DFT results

According to GFN1-xTB (tight binding), TiMo2SnS8 (C2/m) (+2.25% uniaxial strain along [100]) (remark: doubtful: it relaxed to a cell whose proportions differ from the given one's by over 8%) has an atomic volume of 19.7 Å³ per atom. According to AM05, InSbSe<sub>2</sub> (#156) has an atomic volume of 38.9 Å³ per atom.